[DFT (r2SCAN)] MgTi2B6 (space group P6/mmm): bulk modulus = 222 GPa
[PET-OMat-S (machine-learned potential)] NdPt2Zn3 (space group P6/mmm, no. 191): bulk modulus = 110 GPa
[optB86b-vdW] Cu3Mg (space group Pm-3m, no. 221): bulk modulus = 105 GPa
[hybrid DFT (HSE06)] ordered Sr0.5Ca0.5Pt3In2 (space group P6/mmm, no. 191): bulk modulus = 119 GPa
[rVV10] C7H7ClN2O (space group P-1, no. 2): bulk modulus = 16 GPa
[DFT (r2SCAN)] PbTe (space group Cmcm, no. 63): bulk modulus = 41 GPa; vs lab value: PbTe (NaCl-type, Fm-3m): bulk modulus = 38.9 GPa (298 K, X-ray diffraction)
[DFT-PBEsol] SrHSeBr (space group P63mc): bulk modulus = 20 GPa
[DFT-PBEsol] Ni2Cu7 (space group Immm), on the lattice of Ag2Cu7: bulk modulus = 70 GPa